Computed values

Compound  Space group  Case  Method  Remark  Calculated band gap [eV]
SSe₂  P1, #1  -3.6% biaxial strain parallel to (001)  HSE06+D3  -  2.30
CaH₂S₂  P3̄m1, #164  using the SrH₂S₂ cell parameters  hybrid DFT (HSE06)  -  4.70
ordered In₀.₅Ga₀.₅BP₂  P1, #1  -  PBE0  -  1.70
ordered Sc₀.₄In₀.₂Al₀.₄N  P1̄, #2  -  hybrid DFT (HSE06)  -  3.01
Ca2HfSnPN3  Pm  -  hybrid DFT (HSE06)  doubtful  0.32
ordered SnSe₀.₇₅Te₀.₂₅  -  free-standing 2D crystal, ε_biax = +1.5% in plane  GW (G0W0 from r2SCAN)  -  2.25
LiAuH2  R-3m  -  rVV10  -  0.47
AgAu₂Pb  Cmc2₁, #36  -0.75% biaxial strain parallel to (100)  DFT (r2SCAN)  -  0.00
C₅Si₆Sn  P3m1, #156  -  hybrid DFT (HSE06)  -  0.00
TlAgMnSnI6  R3  -  PBEsol+SOC  -  1.17
Nb₇V  P4/mmm, #123  -  OFR2  -  0.00
C₆H₄FNO  P2₁, #4  -  CAM-B3LYP  -  5.57